crystal, system, functional, remark, bond length averaged over the stretching bonds [angstrom]
OH-terminated α-cristobalite SiO₂(101) with 4.9 single Si-OH groups per nm², "band of the antisymmetric N-H stretch of NH2 bonded to N and Ru (one mode per cell) at the reacting site after the step O-Ru(EtCp)* + N2H4 → O-Ru(NHNH2)* + EtCpH (earlier: Ru(EtCp)(dmpd) binds at O-H and loses dmpd as Hdmpd; dmpd = 2,4-dimethylpentadienyl), in-plane cell area of 1.6 nm²", DFT-PBEsol, the product may have lower forms, 1.028